Computed values

## MnRh (Pm-3m), (110) surface, 8.5 Å film
DFT-PBEsol results
vacuum work function: 4.68 eV